## LaGeI (P$\bar{3}$m1)
LDA results
electronic density of states near the Fermi level (within about 0.2 eV): 0.351 states/eV per atom